Calculated properties

Q: What does r2SCAN give for Sr3YbRhO6 (space group R-3c) (at 600 K)?
A: The lattice thermal conductivity along the a axis within a single 100 nm grain is 1.8 W/m·K, the κL along b in a single 100 nm grain is 1.8 W/m·K and the phonon thermal conductivity in the c direction inside one 100 nm grain is 3.1 W/m·K.

Q: What does r2SCAN+U give for brownmillerite Ca₂Cr₂O₅ (absolute temperature 600 K)?
A: The lattice thermal conductivity along the a axis within a single 100 nm grain is 2.1 W/m·K, the κL along b in a single 100 nm grain is 2.1 W/m·K and the phonon thermal conductivity in the c direction inside one 100 nm grain is 1.9 W/m·K.

Task: estimate the r2SCAN+rVV10 result for gold indium telluride (AuIn₅Te₈) (space group No. 5) (absolute temperature 300 K).
Answer: lattice thermal conductivity along the a axis within a single 100 nm grain 0.67 W/m·K, κL along b in a single 100 nm grain 0.55 W/m·K and phonon thermal conductivity in the c direction inside one 100 nm grain 0.67 W/m·K

Task: estimate the r2SCAN+U result for Co₃Sb₄O₆F₆ (space group No. 146) (absolute temperature 300 K).
Answer: lattice thermal conductivity along the a axis within a single 100 nm grain 1.2 W/m·K, κL along b in a single 100 nm grain 1.2 W/m·K and phonon thermal conductivity in the c direction inside one 100 nm grain 1.3 W/m·K